Computed values

rhombohedral Zr₂VMo₃ (10-11) surface (R-3m, #166), terminated by a half-occupied layer of Mo, with Zr beneath; r²SCAN; γ_surf 2.86 J m⁻²
orthorhombic AgCuS (Pnma, #62), N(S) center, in the growth regime where the defect forms most readily; r2SCAN with HSE06 band edges; defect formation energy of the 0 charge state for E_F at the valence band edge 3.63 eV; defect formation energy of the -1 charge state for E_F at the valence band edge 3.66 eV
rhombohedral ordered Hf₀.₇₅Zr₀.₂₅S₂ (R-3m, #166), Hf(Zr) center, in the growth regime where the defect forms most readily; r2SCAN+rVV10 with HSE06 band edges; defect formation energy of the +2 charge state for E_F at the valence band edge 0.89 eV; defect formation energy of the 0 charge state for E_F at the valence band edge -0.05 eV
orthorhombic ordered Hg₀.₂₅Zn₀.₇₅Te (Pmn2₁, #31), Te(Zn) center, crystallographic site 2a located at 0, 0.83, 0.5; r2SCAN+rVV10 with HSE06 band edges; charge-state transition level (1+/2+) referenced to the VBM 0.16 eV; charge-state transition level (1+/2+) under the CBM 1.49 eV; charge-state transition level (0/1+) referenced to the VBM 0.35 eV; charge-state transition level (0/1+) under the CBM 1.30 eV; charge-state transition level (2-/0) referenced to the VBM 1.15 eV; charge-state transition level (2-/0) under the CBM 0.49 eV
trigonal SrRu₂O₆ (10-11) surface (P-31m, #162), terminated by 2 O, with Ru beneath; r²SCAN; γ_surf 0.88 J m⁻²
monoclinic LiTlNd₂Mo₄O₁₆ (C2/c, #15), Hᵢ center, in the growth regime where the defect forms most readily; r2SCAN with HSE06 band edges; defect formation energy with E_F halfway between the VBM and CBM 0.51 eV
CuAu-ordered In₀.₅Ga₀.₅P, P(In) center; DD-RSH-CAM; photoluminescence linewidth at 300 K for recombination of a valence-band hole with the defect in charge state +1 0.32 eV
α-Si₃N₄, Znᵢ center; r2SCAN with HSE06 band edges (remark: further charges may be stable); zero-phonon transition energy for electron capture by the q = +2 defect 3.41 eV; lattice reorganization energy λ (e⁻ capture, initial q = +2) 1.05 eV; mean phonon energy ħω for electron capture at q = +2 64 meV; lower bound on the Huang–Rhys factor S for electron capture in charge state +2 16.5; configuration-coordinate crossing-point barrier for electron capture by the +2 charge state 1.32 eV; emission peak energy for radiative electron capture in charge state +2 2.36 eV
Mn₀.₇₆₇Mo₀.₂₃₃B (Cmcm, #63), random substitutional alloy; r²SCAN; mixing energy per atom (ΔE_mix) 35.1 meV atom⁻¹; regular solution parameter Ω 0.392 eV per shared site; total spin moment per atom 0.91 Bohr magnetons per atom; density 6.93 g/cm^3; V/V_Vegard − 1 2.8 %
monoclinic Sr₃Ga₂P₄ (C2/c, #15), P(Ga) center, in the growth regime where the defect forms most readily; r2SCAN with HSE06 band edges (remark: further charges may be stable); defect formation energy of the +2 charge state for E_F at the valence band edge 0.12 eV; defect formation energy of the +1 charge state for E_F at the valence band edge 0.74 eV; defect formation energy of the 0 charge state for E_F at the valence band edge 1.24 eV; defect formation energy of the -1 charge state for E_F at the valence band edge 2.74 eV; defect formation energy of the -2 charge state for E_F at the valence band edge 4.02 eV
orthorhombic LaS₂ (100) surface (Pnma, #62), S-terminated, with LaS beneath; r²SCAN; γ_surf 0.75 J m⁻²
BeO (P42/mnm), Cl on O's site, in the growth that favours it most; r2SCAN with HSE06 band edges; defect formation energy of the +1 charge state for E_F at the valence band edge -1.88 eV; defect formation energy of the -1 charge state for E_F at the valence band edge 14.13 eV
c-In₂O₃, nearest-neighbor Ti(In)–Mg(In) pair; HSE (remark: the host may rearrange around Mg_In–Ti_In(+2)); charge-state transition level (1+/2+) referenced to the VBM 0.20 eV; charge-state transition level (1+/2+) under the CBM 2.40 eV
monoclinic SrSi₇N₁₀ (Pc, #7), Siᵢ center; r2SCAN with HSE06 band edges; unpaired electron number in the q = +4 state 0.00; unpaired electron number in the q = +3 state 1; unpaired electron number in the q = +2 state 0.00; unpaired electron number in the q = +1 state 1; unpaired electron number in the q = 0 state 0.00; unpaired electron number in the q = -2 state 0.00
h-BN, nearest-neighbor V(N)–V(B) pair; HSE; charge-state transition level (1-/0) referenced to the VBM 2.05 eV; charge-state transition level (1-/0) under the CBM 3.50 eV
tetragonal KAgO (I4/mmm, #139), V(Ag) center; r2SCAN with HSE06 band edges; zero-phonon transition energy for electron capture by the q = 0 defect 1.55 eV; lattice reorganization energy λ (e⁻ capture, initial q = 0) 0.37 eV; mean phonon energy ħω for electron capture at q = 0 40 meV; lower bound on the Huang–Rhys factor S for electron capture in charge state 0 9.2; configuration-coordinate crossing-point barrier for electron capture by the 0 charge state 0.92 eV; emission peak energy for radiative electron capture in charge state 0 1.17 eV